First-principles data

Task: estimate the DFT-PBE result for cubic Gd2O3.
Answer: hole effective mass (harmonic mean over directions) 1.663 m_e and largest on-site spin moment 6.802 μ_B

Q: What does DFT-PBE give for MgGeNP (space group P3m1)?
A: The hole effective mass (harmonic mean over directions) is 0.328 m_e.

Task: estimate the DFT-PBEsol result for ZrSi3O8 (space group P-4m2) (remark: doubtful).
Answer: hole effective mass (harmonic mean over directions) 1.861 m_e

Q: What does rSCAN give for HfZr3O8 (space group Amm2) (remark: doubtful)?
A: The hole effective mass (harmonic mean over directions) is 1.653 m_e.

Q: What does mBJ give for alpha-Sr3P2O8 (space group R-3m) (+1.6% biaxial strain in the (0001) plane)?
A: The hole effective mass (harmonic mean over directions) is 2.557 m_e.

Q: What does DFT-PBEsol give for Zn2GaAl3O8 (space group Cm) (under uniaxial strain of +3% in the [010] direction) (remark: doubtful)?
A: The hole effective mass (harmonic mean over directions) is 1.468 m_e.

Q: What does PBE+D3(BJ) give for Cd2I3Cl (space group R-3m) (remark: doubtful)?
A: The hole effective mass (harmonic mean over directions) is 0.745 m_e.

Task: estimate the DFT-PBE result for HfSnTe4 (space group I-4) (+1.2% biaxial strain parallel to (001)).
Answer: hole effective mass (harmonic mean over directions) 0.519 m_e, elastic strain energy 0.124 meV/atom and average in-plane stress (tensile positive) 0.075 GPa

Q: What does DFT (LDA) give for LiBiO2 (space group P4mm) (remark: doubtful)?
A: The hole effective mass (harmonic mean over directions) is 1.191 m_e.

Task: estimate the DFT-PBE result for Y2TaNbO8 (space group P2).
Answer: hole effective mass (harmonic mean over directions) 1.868 m_e

Q: What does WC give for Na2VNbO6 (space group Fm-3m) (remark: doubtful)?
A: The hole effective mass (harmonic mean over directions) is 1.589 m_e.

Task: estimate the DFT (LDA) result for CsCaH3 (space group Pm-3m) (-1% biaxial strain parallel to (111)).
Answer: hole effective mass (harmonic mean over directions) 0.663 m_e, elastic strain energy 0.718 meV/atom and average in-plane stress (tensile positive) -0.651 GPa